the aqueous oxidation of the Ge-Ge bond of GeH2(GeH3)-GeH3 (a cluster model of germanium) by HO2⁻, no further explicit waters, etchant at 1 mol/L, one-step oxidation / PBE0-D3(BJ)/SMD//B3LYP-D4 (remark: this method missed its lab check; the change with temperature is unreliable; with so few waters the barrier may be far off; ωB97M-V's barriers for Ge and SiGe are far above those from measured etch rates) / log10 k (Eyring, per bond, k in s⁻¹, 80 °C, 1 M etchant) 1.0
gaseous 4-NCC6H4NH2, name: 4-aminobenzonitrile / binary-encounter-Bethe (BEB) theory on G0W0 levels//ωB97X-D3(BJ) (remark: this method missed its lab check) / peak value of the total electron ionisation cross-section Q_ion 18.9 Å²
gas-phase dissociative ionization e⁻ + LaH(NEtMe)2 → La(NEtMe)2 + H⁺ + 2 e⁻ / B2GP-PLYP-D3(BJ)//ωB97X-D3(BJ) (remark: not checked against measurements) / thermochemical threshold Eth(0 K) 16.41 eV
ordered Ga0.875Al0.125As [#216], Ga-site Ba, ordered alloy, 24g, As×4 at 2.46 Å on average / HSE06 hybrid DFT (remark: not checked against measurements) / FWHM at 300 K of the luminescence from electron capture by a centre of charge 0 0.31 eV
wurtzite AlN, Al-site Pt, charge -2, spin 1/2, about C1 symmetry, nucleus: Pt with 3 N at 2.06 to 2.18 Å, part of the defect and with the most spin / PBEsol on HSE06 geometries (remark: transition-metal guests' couplings missed their lab check; the orbital term is left out, and may be large) / b(¹⁹⁵Pt) (A∥ = a_iso + 2b) -257 MHz
pristine (0001) facet of α-phase Al2O3, surface Al atom (bonded to 3 O, and to N of the adsorbate; 0.4 Å above the adsorbate-free surface's top heavy atom) beside intact adsorbed NH, at a coverage of 0.73/nm² / r²SCAN ΔSCF on r²SCAN+rVV10 geometries / binding energy offset of the aluminum 2p3/2 photoemission peak from the substrate's own peak -0.04 eV / Al 2p3/2 XPS shift due to initial-state effects, measured from the substrate's own peak -0.43 eV / screening component of the substrate-referenced aluminum 2p3/2 binding-energy shift 0.39 eV
Si–Ge bond scission in SiH(GeH3)2-GeH3, a molecular model of SiGe, via acidic hydrolysis with H3O⁺ in water, 3 additional explicit water molecules, 1 M etchant, direct pathway without adduct formation / ωB97M-V/SMD//B3LYP-D4 (remark: this method missed its lab check; the change with temperature is unreliable; probably too high, as the hydronium must stay beside the bond; ωB97M-V's barriers for Ge and SiGe are far above those from measured etch rates) / Δ‡G at 80 °C (greatest increase from the reactants or any preceding local minimum) 182.1 kJ mol⁻¹ / log10 k (Eyring, per bond, k in s⁻¹, 80 °C, 1 M etchant) -14.1 / Δ‡G at 160 °C (greatest increase from the reactants or any preceding local minimum) 198.3 kJ mol⁻¹ / log10 k (Eyring, per bond, k in s⁻¹, 160 °C, 1 M etchant) -11.0
stibnite Sb2S3, Sb-site Ba, at the 4c position, 6 × S at ⟨d⟩ = 2.84 Å, under the growth limit most favourable to the dopant (Δμ_Ba = -5.5 eV, Δμ_Sb = -0.8 eV, zero = pure element) / r²SCAN+rVV10 with HSE06 band edges (remark: not checked against measurements) / defect formation energy ΔHD,q (q = +1, EF = EV) 0.60 eV / defect formation energy ΔHD,q (q = -1, EF = EV) 1.46 eV / defect formation energy with EF halfway between the VBM and CBM 0.55 eV
ferroelectric orthorhombic HfO2, Hf-site Si neighboring Hf-site Ta, charge +1, C1 symmetry, local vibrational mode: the highest of 3 / r2SCAN meta-GGA (remark: its lab check passed, but had no case like this; the structure may be metastable in r2SCAN) / ²⁸Si→³⁰Si isotope shift of the harmonic frequency for the defect's Si atom -9.4 1/cm / ¹⁶O → ¹⁸O isotope shift of the harmonic frequency for an O atom 1.67 Å from the defect Si atom -30.0 1/cm
orthorhombic (Pca2_1) HfO2(001) ferroelectric capacitor with Ti-terminated TiN(111) electrodes at zero bias, 8 cation planes thick, rock-salt TiN strained to fit the film, abrupt single-domain model, polarization counted from cubic fluorite, with 1/2 F added for each outermost cation at its top interface, polarized toward the top interface / RPBE on r²SCAN+rVV10 geometries (remark: not checked against measurements) / n-type Schottky barrier shift at the top interface with respect to the stoichiometric case -0.45 eV
splitting of H2* into 2 H* on Si-terminated NiSi2(111) with Si precoverage of 15.6 per nm², surface cell area 1.15 nm² / harmonic transition-state theory on rev-vdW-DF2 (remark: this method missed its lab check on clean surfaces' barriers) / lg(k_fwd/s⁻¹) at 200 °C -0.2 / lg(k_fwd/s⁻¹) at 300 °C 1.4 / lg(k_fwd/s⁻¹) at 400 °C 2.5 / log10(k_rev/s⁻¹) at 300 °C, per site at unit coverages 3.2 / log10 of the reactive sticking coefficient at 300 °C -9.6
gas-phase ligand exchange NiCl2 + Si(CH3)3(N(CH3)2) → Ni(N(CH3)2)Cl + SiCl(CH3)3 / ωB97X-D3(BJ) / standard entropy of activation at 298 K (p° = 1 bar) on the triplet surface with respect to infinitely separated reactants -184.5 J/(mol K) / ΔZPVE from separated reactants to the transition state on the triplet PES 6.0 kJ mol⁻¹
C vacancy near the interface of an Al2O3 layer on 4H-SiC(0001), in 4H-SiC at a depth of 1.4 Å from its Si-face (0001) interface with Al2O3 (no. 1), 4 Si in the site's first shell / r2SCAN meta-GGA (remark: one site in one model; the defect moves or rebonds away from this site; not converged with the cell's size; the same calculation in HSE06 missed its lab check) / disproportionation energy U_eff for 2 D^q → D^(q+1) + D^(q−1), q = +3 0.01 eV / disproportionation energy U_eff for 2 D^q → D^(q+1) + D^(q−1), q = +2 1.82 eV
reaction HI* → H* + I* on Si-terminated CoSi2(111) precovered with 7.2 I per nm², surface cell area 1.12 nm² / harmonic transition-state theory on rev-vdW-DF2 (remark: this method missed its lab check on clean surfaces' barriers) / lg(k_fwd/s⁻¹) at 200 °C 12.5 / lg(k_fwd/s⁻¹) at 300 °C 12.6 / lg(k_fwd/s⁻¹) at 400 °C 12.6 / log10(k_rev/s⁻¹) at 300 °C, per site at unit coverages 9.1 / base-10 logarithm of the reaction probability per incident gas molecule at 300 °C, if not blocked by the layer 0.0
amorphous oxide with a metal composition of In:Ga:Zn = 2:1:3, O atom (bonded to 1 In, 1 Ga and 1 Zn at 1.85 to 2.09 Å), melt-quench model no. 4, without defects / LAK on r²SCAN geometries (remark: such values missed their lab check; a learned potential made the glass) / nuclear quadrupole coupling constant C_Q of ¹⁷O -5.53 MHz
C2H5 on Ru(0001) in the presence of preadsorbed Cp (1.9 × 10¹⁴ cm⁻²), surface cell area 1.59 nm² / rev-vdW-DF2 (remark: this method missed its lab check on clean surfaces) / formation energy referenced to gas-phase CH4 and H2 0.98 eV
Rh [#225], decohesion at a (111) layer of selenium atoms substituting for rhodium, Se coverage 4.0 atoms nm⁻² or 1 per 4 primitive 1×1 cells, no net cell charge, cleavage through a 2.19 Å interlayer gap / r2SCAN meta-GGA (remark: r2SCAN probably overstates the clean faces' magnetism) / decohesion energy for complete rigid separation 3.489 J/m²
cleavage of the Ge–Si bond by aqueous F⁻ in the Ge(SiH3)(OH)F-SiH3 cluster model of SiGe, 3 additional explicit H₂O, etchant at 1 mol L⁻¹, alternative pathway (associative) rather than the lowest found / PBE0-D3(BJ)/SMD//B3LYP-D4 (remark: this method missed its lab check; rough, as a constrained structure stands in for a saddle; ωB97M-V's barriers for Ge and SiGe are far above those from measured etch rates) / Δ‡G at 25 °C (greatest increase from the reactants or any preceding local minimum) 133.8 kJ mol⁻¹
dissociation of adsorbed CH3C(CH2)2NH2 into adsorbed CH3C(CH)(CH2)NH2 and H on Pt(111) / optB88-vdW//rev-vdW-DF2 (remark: not checked against measurements) / reaction energy at infinite separation of the adsorbed species 0.76 eV
*CH2CHCC → *CHCHCC + *H on the Si/Ti-terminated Ti5Si3(0001) facet / optB88-vdW//rev-vdW-DF2 (remark: not checked against measurements; the program warned about an electronic state) / reaction energy at infinite separation of the adsorbed species -0.74 eV
vitreous LaAlO3, reaction La-O + CH3OH → La-OCH3 + H-O of one molecule with one La-O bond, one representative scissile bond (2.64 Å), attacked La centre bound to 7 O, leaving-group O bound to 2 Al and 1 La at 92° and 113° to the scissile bond / rev-vdW-DF2 on r²SCAN+rVV10 geometries (remark: not checked against measurements; a learned potential made the glass; other bonds change too; the search is unsure in glasses with a metal) / energy of the pre-reaction complex relative to the gas-phase molecule and the bare glass 1.89 eV
Al vacancy in the interfacial region of pseudomorphic Al0.25Ga0.75N on GaN(0001), in Al0.25Ga0.75N, 1.6 Å from interface 1 (GaN (0001), Ga face, against Al0.25Ga0.75N), 4 N first neighbours / r2SCAN meta-GGA (remark: one site in one model; a metastable level in HSE06; a broken-symmetry spin state; the same calculation in HSE06 missed its lab check) / energy of the +1/0 transition level relative to the valence-band edge of GaN 0.05 eV
hexagonal GaN, Ga-site Mn neighboring N-site P, charge +1, spin 3/2, about Cs symmetry, nucleus: Ga with 4 N at 1.92 to 1.99 Å, 2.92 Å from the atom with the most spin / DD-PBE0 on HSE06 geometries / CQ(⁶⁹Ga) 18.0 MHz / spin density integrated over the atom's Voronoi cell 0.004 electrons
ordered AlSb0.125As0.875 [#216], Al-site Ta, ordered alloy, 16e site, 4 As neighbours at a mean 2.48 Å / r²SCAN with HSE06 band edges / highest stable charge state 2 e / lowest thermodynamically stable charge state 0.00 e